Simulation summary

When I on C's site in 4H-SiC [P63mc] (4H polytype, hexagonal (h) C site, charge +3, no free-carrier scattering, 1e20 defects/cm³, averaged over directions) is calculated with r²SCAN + T-matrix and Boltzmann transport (remark: this method missed its lab check on dopants that give free carriers; the defect's scattering is probably a little low), the phonon thermal conductivity at 300 K with defect-induced force-constant changes but no mass difference is 265 W m-1 K-1.